{"formula": "InxGa1−xAs (x = 0.5)/ZnxCd1−xSe (x = 0.5) heterojunction, (110) orientation, at the in-plane lattice constant of InP", "xc": "HSE06 + SOC", "valence-band offset (first layer minus the second layer) [eV]": 0.922, "theoretical band gap of the first layer [eV]": 0.644, "theoretical band gap of the second layer [eV]": 1.75}
{"formula": "ZnxMg1−xS (x = 0.1875)/InxAl1−xP (x = 0.5) heterojunction, (110) orientation, at the in-plane lattice constant of Ge", "xc": "HSE06 + SOC", "valence-band offset (first layer minus the second layer) [eV]": -1.70, "theoretical band gap of the first layer [eV]": 4.11, "theoretical band gap of the second layer [eV]": 2.17}